First-principles data

Crystal	Symmetry	System	Functional	Largest lasting moment of a d shell in the paramagnet [μB]	Largest instantaneous moment of a d shell [μB]
AlTiTaO₆(100) surface	P4₂nm	4.6 Å slab	PBEsol+DMFT	0.000	1.193